Calculated properties

We ran PET-OMAD-S (machine-learned potential) on a sheet of HfMoSe4 and found that its ΔH_f is -0.86 eV per atom.